First-principles data

According to AM05, In2PBi in I-42d, tetragonal has a formation enthalpy of -0.1 eV/atom. According to PET-MAD-S 1.6 (machine-learned potential), Zn3S2Se in P63mc, hexagonal has a formation enthalpy of -1.0 eV/atom. At the PET-OMAD-S (machine-learned potential) level, Ta2PdSb3 in P-4m2, tetragonal shows a formation enthalpy of -0.2 eV/atom. According to vdW-DF-cx, Zr3Ir6Fe2Co in C2/m, monoclinic (remark: doubtful: it includes the strain energy of another functional's geometry) has a formation enthalpy of -0.5 eV/atom.